SrNi2Al5 (space group Immm, #71) / r²SCAN / mean Sr Bader volume 18.7 Å³ / mean Ni Bader volume 29.9 Å³ / mean Al Bader volume 12.1 Å³
MgZn4Te5 (space group P3m1) / r²SCAN+rVV10 / mean Mg Bader volume 7.3 Å³ / mean Zn Bader volume 17.0 Å³ / mean Te Bader volume 43.2 Å³
TiVGaN (space group P-3m1) / r²SCAN / mean Ti Bader volume 9.6 Å³ / mean V Bader volume 9.7 Å³ / mean Ga Bader volume 19.1 Å³ / mean N Bader volume 10.4 Å³
Nb5Cu (space group P4/mmm) / r²SCAN / mean Nb Bader volume 17.3 Å³ / mean Cu Bader volume 15.5 Å³
C8H4O6U (space group C2/c, #15) / r²SCAN+rVV10 / mean U Bader volume 15.4 Å³ / mean H Bader volume 6.0 Å³ / mean C Bader volume 9.3 Å³ / mean O Bader volume 16.2 Å³
CsPdHBr6 (space group P-1, #2) / r²SCAN+rVV10 / mean Cs Bader volume 38.1 Å³ / mean Pd Bader volume 14.3 Å³ / mean H Bader volume 3.4 Å³ / mean Br Bader volume 34.4 Å³
AlH5 (space group P2/m, #10) / r²SCAN+rVV10 / mean Al Bader volume 4.5 Å³ / mean H Bader volume 10.2 Å³
La2Pd5Ga (space group I4mm, #107) / r²SCAN / mean La Bader volume 20.8 Å³ / mean Pd Bader volume 21.3 Å³ / mean Ga Bader volume 16.8 Å³
K3NaTc2O8 (space group C2/m, #12) / r²SCAN / mean K Bader volume 19.5 Å³ / mean Na Bader volume 8.1 Å³ / mean Tc Bader volume 11.9 Å³ / mean O Bader volume 17.9 Å³
Mg30ZnCoO32 (space group P4/mmm) / r²SCAN+U / mean Mg Bader volume 4.5 Å³ / mean Zn Bader volume 8.4 Å³ / mean Co Bader volume 8.8 Å³ / mean O Bader volume 13.9 Å³
La6InBi2Te3 (space group C2/m) / r²SCAN+rVV10 / mean La Bader volume 25.3 Å³ / mean In Bader volume 44.5 Å³ / mean Bi Bader volume 45.9 Å³ / mean Te Bader volume 44.2 Å³
MgMn4O8 (space group P-1, #2) / r²SCAN+U / mean Mg Bader volume 4.8 Å³ / mean Mn Bader volume 7.4 Å³ / mean O Bader volume 13.7 Å³
TlPtIO6 (space group P312, #149) / r²SCAN / mean Tl Bader volume 31.8 Å³ / mean Pt Bader volume 12.9 Å³ / mean I Bader volume 9.2 Å³ / mean O Bader volume 14.7 Å³
Na2AgPtO4 (space group P2/m) / r²SCAN / mean Na Bader volume 8.0 Å³ / mean Ag Bader volume 17.0 Å³ / mean Pt Bader volume 12.9 Å³ / mean O Bader volume 12.8 Å³
V4MoMn5 (space group P4/mmm, #123) / r²SCAN / mean V Bader volume 11.5 Å³ / mean Mo Bader volume 16.4 Å³ / mean Mn Bader volume 14.2 Å³
MoNi6Rh (space group Fmmm, #69) / r²SCAN / mean Mo Bader volume 12.6 Å³ / mean Ni Bader volume 10.8 Å³ / mean Rh Bader volume 14.3 Å³
half-Heusler GdPdBi / r²SCAN+rVV10 / mean Gd Bader volume 18.7 Å³ / mean Pd Bader volume 23.2 Å³ / mean Bi Bader volume 33.1 Å³
La2CoC (space group Immm) / r²SCAN+rVV10 / mean La Bader volume 32.2 Å³ / mean Co Bader volume 20.0 Å³ / mean C Bader volume 12.7 Å³
Li3BaFeN3 (space group R-3, #148) / r²SCAN / mean Li Bader volume 3.2 Å³ / mean Ba Bader volume 24.2 Å³ / mean Fe Bader volume 13.4 Å³ / mean N Bader volume 18.8 Å³
Ni12IrZn3 (space group P4/mmm, #123) / r²SCAN / mean Ni Bader volume 10.9 Å³ / mean Ir Bader volume 15.8 Å³ / mean Zn Bader volume 10.5 Å³
Ba4GdTc3O12 (space group C2/m, #12) / r²SCAN / mean Ba Bader volume 23.3 Å³ / mean Gd Bader volume 13.8 Å³ / mean Tc Bader volume 9.9 Å³ / mean O Bader volume 13.5 Å³
Ba2NpS6 (space group P42/nmc) / r²SCAN+rVV10 / mean Ba Bader volume 26.0 Å³ / mean Np Bader volume 18.1 Å³ / mean S Bader volume 26.9 Å³
Ba2Cu3AmO6 (space group P4/mmm, #123) / r²SCAN+U / mean Ba Bader volume 23.8 Å³ / mean Cu Bader volume 13.9 Å³ / mean Am Bader volume 16.0 Å³ / mean O Bader volume 12.4 Å³
HfCoBN (space group P4/nmm, #129) / r²SCAN / mean Hf Bader volume 11.1 Å³ / mean Co Bader volume 10.2 Å³ / mean B Bader volume 6.1 Å³ / mean N Bader volume 12.1 Å³
Hf4Mn3Cu (space group Pmmm, #47) / r²SCAN / mean Hf Bader volume 16.2 Å³ / mean Mn Bader volume 18.3 Å³ / mean Cu Bader volume 18.3 Å³
RaPbF6 (space group R-3) / r²SCAN / mean Ra Bader volume 26.8 Å³ / mean Pb Bader volume 12.9 Å³ / mean F Bader volume 14.6 Å³
Y2Pd2Ge (space group C2/c, #15) / r²SCAN / mean Y Bader volume 15.7 Å³ / mean Pd Bader volume 23.0 Å³ / mean Ge Bader volume 24.0 Å³
NiIrCu2 (space group P4mm, #99) / r²SCAN / mean Ni Bader volume 10.4 Å³ / mean Ir Bader volume 15.7 Å³ / mean Cu Bader volume 11.1 Å³
Fe5Co3 (space group C2/m, #12) / r²SCAN / mean Fe Bader volume 11.3 Å³ / mean Co Bader volume 11.8 Å³
Na3Mn2PuSe6 (space group C2/m, #12) / r²SCAN / mean Na Bader volume 9.6 Å³ / mean Mn Bader volume 12.1 Å³ / mean Pu Bader volume 20.0 Å³ / mean Se Bader volume 34.4 Å³
CuTiPSe5 (space group P-1, #2) / r²SCAN+rVV10 / mean Cu Bader volume 14.1 Å³ / mean Ti Bader volume 9.7 Å³ / mean P Bader volume 14.9 Å³ / mean Se Bader volume 30.2 Å³
Cu3VO4 (space group I-42m) / r²SCAN / mean Cu Bader volume 12.0 Å³ / mean V Bader volume 7.7 Å³ / mean O Bader volume 12.0 Å³